4H-SiC [P63mc], Fe on Si's site, 4H polytype, hexagonal (h) Si site, charge +2, 2 unpaired electrons by r2SCAN -> Fe–C interatomic distance (4 closest C neighbours) 1.89 Å, force constant k of the Fe–C stretch (4 nearest C atoms) 9.1 eV/Å²